First-principles data

Al(CH3)2F adsorbed on Mo(110) was studied in rev-vdW-DF2 (remark: a pose with a barely broken bond is lower; some starts fell apart, so it may be short-lived), where its ΔE_ZPE upon adsorption equals -0.01 eV, its net atoms-in-molecules (AIM) charge of the adsorbate equals -0.25 e, its adsorbate-induced work function change, one adsorbate per 1.12 nm² equals -0.17 eV and its wavenumber of the stiffest harmonic adsorbate mode equals 3021 cm-1.